Simulation summary

uncovered (111) face of iridium, surface Ir atom (bonded to 9 Ir, and to O of the adsorbate; level with the adsorbate-free surface's top heavy atom; one of 2 alike) beside intact adsorbed acetylacetone (enol), adsorbed at a surface density of 0.98 × 10¹⁴ per cm² by PBEsol ΔSCF on r²SCAN+rVV10 geometries (remark: its lab check passed, but had no case like this) → Ir 4f7/2 XPS peak position on a Fermi-referenced binding-energy scale calibrated with one measured line 60.50 eV, Ir 4f7/2 chemical shift referenced to the substrate's own Ir 4f7/2 line -0.31 eV